Simulation summary

At the optB88-vdW//r2SCAN+rVV10 level, the reaction [C5H8O2]H* + RuO4 → [C5H8O2]ORuO2(OH)* at a full inhibitor layer of pivalic acid (bound by tBuCOOH + OH* → C5H9O2* + H2O; 0.7 per nm²) on methylated a-SiO2 slab modeling SiOCH, bearing 2.8 Si-CH3 groups and 1.4 OH groups per nm² (supercell area of 1.45 nm²) (remark: not checked against measurements; one patch of a glass that a learned potential made; the slab may have a lower form) shows a TS energy relative to separated reactants of 0.56 eV, an energy barrier with respect to the adsorbed state of 1.27 eV and a reaction energy with the products still adsorbed, referenced to the separated reactants of -1.16 eV.